DFT results

r2SCAN+rVV10 predicts that C18H28FeN14O2Se2 in P-1 has a hole mass (at 13° from b) of 2.1 m_e and a hole mass (at 14° from the normal to the bc plane) of 19 m_e. r²SCAN predicts that Cu$_3$In$_3$O$_8$ in P2$_1$/c has a hole mass (along b) of 4.1 m_e, a hole mass (at 6° from c) of 6.4 m_e and a hole mass (at 6° from the normal to the bc plane) of 17 m_e. r²SCAN predicts that Cs$_2$Th(PO$_4$)$_2$ in I4$_1$/amd has a hole mass (in the ab plane) of 1.9 m_e and a hole mass (along c) of 15 m_e. r2SCAN+rVV10 predicts that Rb$_2$K$_3$InBr$_6$ in C2/m has a hole mass (at 22° from [10−1]) of 3.2 m_e, a hole mass (at 20° from [101]) of 5.6 m_e and a hole mass (along b) of 7.2 m_e.